HSE06 predicts that an iron substitutional on germanium in zincblende Ge0.5Si0.5 (remark: this method missed its lab check on levels) has a zero phonon line (hole capture at charge -1) of 0.65 eV, a relaxation energy (hole capture at charge -1) of 0.07 eV, an emission peak if radiative (hole capture at charge -1) of 0.58 eV and an emission width at 300 K (hole capture at charge -1) of 0.14 eV. RPBE//rev-vdW-DF2 gives MoCl5* + AlH3* → AlH3Cl* + MoCl4* on Mo(110) (remark: this method puts whole depositions too far uphill; a bond is so stretched that an adsorbate may be little more than its pieces) a reaction energy (each species adsorbed separately) of -1.10 eV. HSE06 on r2SCAN geometries gives an O atom (bonded to 1 In and 3 Zn at 1.97 to 2.20 Å) in melt-quenched amorphous InGaZnO4 (quench rate 270 K/ps) (defect-free, quenched sample 4) (remark: such values missed their lab check; a learned potential made the glass) a quadrupole coupling C_Q of ¹⁷O of 2.17 MHz. r2SCAN ΔSCF on r2SCAN+rVV10 geometries gives a surface O atom (bonded to 2 Al, and to Si of the adsorbate; 0.3 Å above the adsorbate-free surface's top heavy atom) beside intact adsorbed SiH2(NHtBu)2 on clean α-Al2O3(0001) surface (coverage 0.73 per nm²) (remark: its lab check passed, but had no case like this; partly dissociated, with a bond stretched by over 18%; a bond of the surface opens) a core-level O 1s binding energy (from the vacuum level of the adsorbate-free surface, calibrated to one measured line) of 536.70 eV, a core-level O 1s binding-energy shift (relative to the substrate's own line) of 1.36 eV, an initial-state part of the O 1s shift (relative to the substrate's own line) of 1.31 eV and a final-state (screening) part of the O 1s shift (relative to the substrate's own line) of 0.05 eV. r²SCAN gives GaAs (F-43m) (in biaxial tension in (100), equal strains in the plane, free along its normal) a mean in-plane true stress (at 0.8% biaxial strain) of 0.96 GPa, a mean in-plane true stress (at 2% biaxial strain) of 2.30 GPa, a mean in-plane true stress (at 4% biaxial strain) of 4.29 GPa, a mean in-plane true stress (at 6% biaxial strain) of 5.98 GPa, a mean in-plane true stress (at 8% biaxial strain) of 7.40 GPa and a mean in-plane true stress (at 10% biaxial strain) of 8.60 GPa. r²SCAN predicts that fluorine substituting for oxygen in amorphous indium gallium zinc oxide (In:Ga:Zn = 3:1:2) (at an O site originally bonded to Ga at 1.80 Å, In at 2.07 Å, In at 2.24 Å, Fermi level at the conduction band minimum, against ½F2 and ½O2) (remark: a learned potential made the glass; not checked against measurements; one site in one model) has a formation energy (charge +1) of -1.38 eV. HSE06 predicts that a complex of a boron substitutional on silicon and a boron substitutional on silicon in β-Si3N4 (in its lowest form at each charge) (remark: the supercell may bias an open shell's anisotropy; not checked against measurements) has a change in formation energy at a hydrostatic volume change of -1.5% (charge -1, Fermi level at the valence band top) of -332 meV, a change in formation energy at a hydrostatic volume change of +1.5% (charge -1, Fermi level at the valence band top) of 314 meV, a change in formation energy at -2% biaxial strain in the (001) plane (charge -1, Fermi level at the valence band top) of -655 meV, a change in formation energy at +2% biaxial strain in the (001) plane (charge -1, Fermi level at the valence band top) of 499 meV, a change in formation energy at -1% strain under uniaxial stress along [100] in the most favourable orientation (charge -1, Fermi level at the valence band top) of -99 meV and a change in formation energy at +1% strain under uniaxial stress along [100] in the most favourable orientation (charge -1, Fermi level at the valence band top) of 73 meV. HSE06-D3//r2SCAN+rVV10 gives RuCp2 adsorbed on hydroxylated wurtzite ZnO(10-10), with 3.0 terminal OH, 3.0 bridging OH and 3.0 H2O per nm² (coverage 0.75 per nm², intact) (remark: not checked against measurements) an adsorption energy (negative if bound) of -0.72 eV. r2SCAN+rVV10 gives the reaction Ti-O + H2O → Ti-OH + H-O of one molecule with one Ti-O bond in amorphous SrTiO3 (at one 1.76 Å bond picked for a low transition state, with the attacked Ti bonded to 5 O, and the leaving O to 1 Ti and 2 Sr at angles of 96° and 141° to the bond, in the product) (remark: a learned potential made the glass; other bonds change too; the attacked bond doesn't fully break) a Bader charge of the attacked Ti of 2.28 e, a Bader charge of the leaving O of -1.34 e, a Bader charge of the molecule's O of -1.38 e and a Bader charge of the transferred H of 0.60 e. PBEsol on HSE06 geometries gives a complex of an aluminum substitutional and a gold substitutional in diamond cubic Si (#227) (charge -1, spin 1/2, about Cs symmetry, nucleus: Si with 4 Si at 2.35 to 2.37 Å, 2.36 Å from the atom with the most spin, mean of 2 alike) a net spin on the atom (in its Voronoi cell) of 0.035 electrons. r2SCAN+rVV10 gives a Zr atom (bonded to 3 N and 5 C, and to O of the surface) of intact adsorbed ZrCp(NMe2)3 on amorphous HfO2 bearing 6.7 OH groups per square nanometer (coverage 0.84 per nm²) (remark: one small patch, and a learned potential made the glass; a bond of the surface opens) a shortest bond length Zr-N of 2.08 Å, a longest bond length Zr-N of 2.36 Å, a shortest bond length Zr-C of 2.52 Å, a longest bond length Zr-C of 2.72 Å, a bond length Zr-O (to the surface) of 2.14 Å and a height above the adsorbate-free surface's top heavy atom of 2.0 Å. RPBE at r2SCAN's lattice predicts that an oxygen self-interstitial in β-Ga2O3 (#12) (charge 0, at a 3-fold site of O, C1 symmetry) has a bond length O-O (at the defect) of 1.453 Å. r²SCAN predicts that an O atom (bonded to 1 In, 1 Ga and 1 Zn; 3.38 Å from the defect) at an O vacancy holding one H (charge +1; as H on metal; the missing O was bonded to 3 In and 1 Zn; nearest metals Zn at 1.9 Å, In at 2.1 Å, In at 2.5 Å, In at 2.6 Å and Zn at 3.5 Å) in amorphous 2:1:1 indium-gallium-zinc oxide (remark: not checked against measurements; a learned potential made the glass; without the cell's charged background, about 0.2 eV higher per unit of positive charge; with the core hole its sign may differ) has an initial-state O 1s binding-energy shift (relative to its element's mean in the defect-free film) of 0.23 eV and an initial-state O 1s binding-energy shift (relative to the same atom without the defect) of 0.17 eV. HSE06 predicts that a Si atom (bonded to 3 Si at 2.25 to 2.30 Å; 0.0 Å from the defect's centre; 1.3 Å into the Si from the Si/SiO2 interface at the channel's upper face) at a Si dangling bond (backed by three Si) (charge +1; 1.3 Å into the Si from the Si/SiO2 interface at the channel's upper face) in a stack of HfO2/nitrided SiO2 on Si(001) (remark: one small model of the interface) has an intrinsic-atomic-orbital (IAO) charge of Si (ground state) of 0.24 e. rev-vdW-DF2 gives CCN(ads) on Ir(211) a shortest bond from adsorbate C to surface Ir of 2.02 Å, a shortest bond from adsorbate N to surface Ir of 2.07 Å, a C-C bond length within the adsorbate of 1.37 Å and a C-N bond length within the adsorbate of 1.21 Å. r²SCAN gives the fcc Cu(111) / 7 atomic planes of hcp Ru(0001) / fcc Cu(111) junction (listed from the bottom up, matched at 13:12:13 surface cells, strained by up to 1.8%, each crystal's close-packed rows turned from the last one's by 16° then 16°, the two leads aligned) (remark: an idealized interface) a net Bader charge per area of the lower Cu of 0.2 e/nm², a net Bader charge per area of the Ru of -0.5 e/nm² and a net Bader charge per area of the upper Cu of 0.2 e/nm². ωB97X-D3(BJ) gives gaseous AlH(iPr) (name: hydrido(isopropyl)aluminium) a Hirshfeld charge on the Al atom of 0.33 e, a Hirshfeld charge on the lone H on the central Al of -0.17 e, a Hirshfeld charge on the isopropyl ligand of -0.17 e, a Hirshfeld spin population on the Al atom of 0.78, a Hirshfeld spin population on the lone H on the central Al of 0.08 and a Hirshfeld spin population on the isopropyl ligand of 0.14. BEEF-vdW on rescaled rev-vdW-DF2 geometries gives Br substituting for one Al atom at a depth of 2.8 Å in Al-terminated RuAl(100) (remark: the same calculation in rev-vdW-DF2 missed its lab check on pure metals) a substitution energy (Br taken from gaseous HBr minus ½ H2, Al returned to solid Al) of 4.79 eV and a segregation energy (from the like site 5.8 Å deep, negative if this site is favored) of 0.03 eV. rev-vdW-DF2//r2SCAN+rVV10 gives the reaction [C2H5O]* + HfCl4 → Cl* + [C2H5O]HfCl3 at a full inhibitor layer of ethanol (bound by EtOH + OH* → C2H5O* + H2O; 4.7 per nm²), less one molecule per cell, on amorphous Ta2O5 surface bearing 4.7 OH groups per nm² (1.27 nm² cell) (remark: not checked against measurements; one patch of a glass that a learned potential made; the slab has a lower form) a reaction energy (from the separated reactants to the adsorbed products) of -1.12 eV and a reaction energy (from the separated reactants to the separated products) of 0.03 eV. B3LYP-D4/C-PCM predicts that the first intermediate in the aqueous cleavage of the Ge-O bond of Ge(OH)2F-OGe(OH)3 (a cluster model of GeO2) by water (3 further explicit waters, in pure water, associative path; at this point: adduct) has a Ge-O distance (bond to the leaving group) of 1.782 Å. HSE06 ΔSCF on r2SCAN+rVV10 geometries gives a Hf atom (in C12H15Hf; bonded to H and 10 C, and to O of the surface) of the adsorbed product of the step O-Hf(MeCp)2(OMe)* → O-HfH(MeCp)2* + H2C=O (earlier: Hf(MeCp)2Me(OMe) binds at O-H and loses Me as CH4) on OH-terminated α-cristobalite SiO2(101) bearing 4.9 single Si–OH groups per square nanometer (coverage 0.61 per nm²) (remark: its lab check passed, but had no case like this; its calibration, in a metal, may not carry over; the product may have lower forms; less sure for a transition metal in a compound) a core-level Hf 4f7/2 binding energy (from the vacuum level of the adsorbate-free surface, calibrated to one measured line) of 21.38 eV. HSE06 on r2SCAN geometries predicts that an H atom (of a hydroxyl; nearest O at 0.990 and 1.74 Å; its O has Zn at 2.03 Å (which has 5 O), In at 2.10 Å (5 O), Zn at 2.32 Å (6 O)) at an O vacancy holding two H (charge +2; as one H on metal and a hydroxyl; the missing O was bonded to 3 In and 1 Ga; nearest metals Ga at 1.8 Å, In at 2.3 Å, In at 2.5 Å, In at 2.5 Å and Ga at 3.6 Å) in amorphous 2:1:2 indium-gallium-zinc oxide (remark: such values missed their lab check, which had only other elements; a learned potential made the glass) has a quadrupole coupling C_Q of ²H of 0.215 MHz and a field-gradient asymmetry η of 0.05. r²SCAN gives a germanium substitutional on zirconium in ordered Hf0.5Zr0.5O2 (#2) (an ordered alloy) a Bader charge of the Ge atom (defect charge +2) of 2.53 e, a Bader charge of the Ge atom (defect charge 0) of 2.48 e and a Bader charge of the Ge atom (defect charge -2) of 1.41 e. r²SCAN gives a boron substitutional on gallium in α-GaN (charge 0, C3v symmetry, local vibrational mode: the 2nd highest of 4, degenerate) (remark: may lie within the host's longitudinal optical band) a harmonic wavenumber of 759 cm-1 and a harmonic wavenumber (¹⁰B in place of ¹¹B at the defect's B) of 773 cm-1. HSE06 on r2SCAN+rVV10 geometries predicts that an antiparallel bilayer of PtS2 in AbC AcB stacking (at +4% biaxial strain, sites lettered from the bottom, anions in capitals) (remark: not checked against measurements) has a valence band maximum relative to the vacuum above (at 0.25 of the way from Γ to K) of -6.356 eV, a share of the valence band maximum on layer 1 from the bottom of 53 %, a share of the valence band maximum on layer 2 from the bottom of 47 %, a conduction band minimum relative to the vacuum above (at 0.52 of the way from Γ to M) of -4.733 eV, a share of the conduction band minimum on layer 1 from the bottom of 42 % and a share of the conduction band minimum on layer 2 from the bottom of 58 %. ωB97M-V//r2SCAN+rVV10 gives the reaction CoBr2* → Co vacancy + CoBr2(g) at a top Co atom (originally bonded to 5 Cl) on CoCl2(10-14) (1.49 nm² cell) (remark: not checked against measurements) a desorption energy of the etch product of 3.07 eV. binary-encounter-Bethe (BEB) theory on Hartree-Fock orbitals with an ωB97M-V threshold predicts that gaseous BiPh3 (name: triphenylbismuth) (remark: not checked against measurements) has a peak total electron-impact ionization cross section of 42.4 Å² and an electron energy at the peak of the ionization cross section of 70 eV. r2SCAN+rVV10 predicts that Ca-Hf codoped zincblende Al0.75Sc0.25N with 2.08% and 2.08% of the cations replaced, respectively (stress-free, one quasi-random Al34Sc12HfCaN48 cell) has an effective coordination number of Hf of 4.0, a mean bond length of Hf of 2.041 Å, an effective coordination number of N of 3.8 and a mean bond length of N of 1.942 Å. r2SCAN-D4//ωB97X-D3(BJ) predicts that the gas-phase dissociative electron attachment e⁻ + Ir(Me-amd)(cod) → Ir(Me-amd)⁻ (rearranged) + cod (Me-amd: N,N'-dimethylacetamidinato, cod: 1,5-cyclooctadiene) (remark: not checked against measurements; includes a large, rough spin-orbit shift) has a thermochemical threshold energy at 0 K of 4.30 eV. RPBE gives a silicon self-interstitial in Ti5Si3 (#193) (remark: not checked against measurements; uses lower magnetic states in which it wasn't relaxed) an effective formation energy (stoichiometric crystal at 300 °C) of 1.46 eV. r2SCAN+rVV10 predicts that a free-standing (100) film of 6 cation layers cut from rutile (P42/mnm) TiO2 (2×2 cell, with 3 HF taken up on each face per 54 Å² cell) (remark: not checked against measurements) has a polar displacement of the cations relative to the anions in the film's middle (in-plane magnitude) of 0.021 Å and a polar displacement of the cations relative to the anions in the film's middle (out-of-plane magnitude) of 0.000 Å. r²SCAN gives an O atom (bonded to 1 In and 2 Zn at 1.90 to 1.98 Å) in amorphous 4:2:3 indium-gallium-zinc oxide (defect-free, quenched sample 2) (remark: such values missed their lab check; a learned potential made the glass) a quadrupole coupling C_Q of ¹⁷O of 4.95 MHz and a field-gradient asymmetry η of 0.42.